## Rb4B4Se5S7 (P1)
r2SCAN results
mean distance from S to its nearest neighbour: 1.899 Å